Simulation summary

the gas-phase protolysis ZnCl2 + (CH3)2NNH2 → Zn(CH3N(CH3)NH)Cl + HCl; r2SCAN-D4//ωB97X-D3(BJ); reaction enthalpy ΔH_r (298 K) 96.6 kJ/mol
a-In–Ga–Zn–O with cation ratio In:Ga:Zn = 4:1:1, O atom (neighbours Ga at 1.85 Å (which has 4 O), Zn at 1.92 Å (5 O), In at 2.17 Å (6 O)), defect-free, quenched sample 6, 1 eV broadening, energy scale calibrated to ZnO's measured peak; LAK with a full core hole on r2SCAN geometries (remark: not checked against measurements; a learned potential made the glass); O K-edge absorption cross section at the 1st of 3 peaks 1.17 Mb; σ_peak (O K-edge, 2nd of 3 peaks) 0.71 Mb; O K-edge NEXAFS cross section at the 3rd of 3 maxima 0.38 Mb
amorphous phase of InGaZnO4 (3 K/ps quench), Zn atom (bonded to 4 O; 2.07 Å from the defect) at an O vacancy (charge +2; the missing O was bonded to 1 Ga and 2 Zn; nearest metals Zn at 2.1 Å, Ga at 2.1 Å, Zn at 2.9 Å, In at 2.9 Å and Ga at 3.1 Å); LAK on r2SCAN geometries (remark: such values missed their lab check; a learned potential made the glass; includes a lasting rearrangement of the glass); C_Q(⁶⁷Zn) 17.9 MHz
S monomer on Ir(111); RPBE (remark: not checked against measurements); adatom binding energy relative to the free atom (negative = bound) -4.836 eV
shorted capacitor of tetragonal (P4mm) PbTiO3 (001) between Ru(0001) electrodes, 11 cation planes thick, ending in TiO2, hcp Ru strained to fit the film, abrupt single-domain model; PBEsol with a finer k-mesh on r2SCAN+rVV10 geometries (remark: the same calculation in r2SCAN+rVV10 missed its lab check; a band edge is near the Fermi level in r2SCAN+rVV10, so carriers may spill into the film; electrons in the film probably pin an interface's barrier; includes any change in the interface's bonding); Φ_n(P away from electrode) − Φ_n(P toward electrode) 0.12 eV
amorphous HfO2 on amorphous InGaZn4O7, Hf atom (bonded to 7 O at 2.01 to 2.71 Å; 2.7 Å from the defect's centre; 3.9 Å into the amorphous HfO2 from the interface) at interstitial H (charge +1; 1.8 Å into the amorphous HfO2 from the interface) in a stack; PBEsol ΔSCF on HSE06 geometries (remark: atoms' shifts narrowly missed their lab check; one small model of the interface; the frozen core made Hf's shifts 21% too large in test molecules); Hf 4f chemical shift from the average binding energy in the bulk-like region of the amorphous HfO2 in the absence of the defect 0.51 eV; initial-state Hf 4f CLS vs. the mean line of the defect-free a-HfO2 interior 0.54 eV; Hf 4f CLS, screening part (ref. mean line inside defect-free a-HfO2) -0.03 eV
corundum (alumina), aluminum-site platinum, in its lowest form at each charge; DFT (r2SCAN) (remark: the supercell may bias an open shell's anisotropy; not checked against measurements); minimum principal component of the elastic dipole tensor, charge state -1, Fermi level at the valence band maximum (positive for expansion) 13.1 eV; P_2 (principal elastic dipole components ordered P_1 ≤ P_2 ≤ P_3, positive = expansive), q = -1, E_F = E_VBM 24.0 eV; P_max(q = -1, E_F = E_VBM), largest eigenvalue of the elastic dipole tensor (positive = expansion) 24.0 eV
tungsten (Im-3m, No. 229), (12 5 5) face, unreconstructed, vicinal to (211); DFT (PBEsol) (remark: not checked against measurements); surface energy per unit area 4.0 J m⁻²